Calculated properties

r²SCAN on HSE06 geometries predicts that H_i in h-BN (P6_3/mmc, No. 194) (spin-1/2 defect with charge 0, symmetry close to C3v, in the experimental host lattice) (remark: this charge is never the stable one) has a total net spin on boron atoms of 0.07 electrons, a total net spin on hydrogen atoms of 0.42 electrons and a total net spin on nitrogen atoms of 0.50 electrons.